triclinic IrBi2O7 (P-1) by r²SCAN+rVV10 -> largest atomic magnetic moment 0.73 μB, saturation magnetization 0.00 T, absolute DOS spin polarization at EF 0.00 %, energetic preference for ferromagnetism over the lowest-lying alternative ordering -52 meV per magnetic atom
trigonal Zr2GeO2 (P-3m1) by r2SCAN -> enthalpy of formation -2.4 eV per atom